DFT results

At the r²SCAN level, a Zn atom (bonded to 5 O; to 4 O without the defect; 3.84 Å from the defect) at an O vacancy holding one H (charge +1; as H on metal; the missing O was bonded to 1 In, 1 Ga and 2 Zn; nearest metals Ga at 1.9 Å, In at 2.3 Å, Zn at 2.6 Å, Zn at 3.1 Å and In at 3.6 Å) in amorphous-phase InGaZnO4 (remark: not checked against measurements; a learned potential made the glass; includes a lasting rearrangement of the glass; without the cell's charged background, about 0.2 eV higher per unit of positive charge; with the core hole its sign may differ) shows a Zn 1s XPS binding energy shift (initial-state approximation) referenced to the mean of all Zn sites in the defect-free film of -0.42 eV and a Zn 1s BE shift (initial state only, same atom, defective minus pristine) of -0.09 eV.